Calculated properties

r2SCAN with a full core hole run on a-InGaZnO4 (low density, 4.75 g/cc), O atom (neighbours Ga at 1.84 Å (which has 4 O), Zn at 1.94 Å (4 O), In at 2.14 Å (5 O)), defect-free quenched configuration #1, spectral broadening 1 eV, measured ZnO peak used as the energy calibration standard (remark: such values missed their lab check; a learned potential made the glass) finished: X-ray absorption peak energy Ep (O K edge, 5th of 5 peaks) = 546.2 eV